First-principles data

r2SCAN gives ZnSr2O3 (space group #62) a hole effective mass (harmonic mean over directions) of 1.249 mₑ.
PBEsol gives Mg4Cd2S5Se (space group #160) a hole effective mass (harmonic mean over directions) of 0.593 mₑ, a polycrystalline shear modulus in the Voigt-Reuss-Hill approximation of 17.21 GPa, a polycrystalline Young's modulus (Hill) of 46.89 GPa, a C11 of 82.79 GPa and a C12 of 48.90 GPa.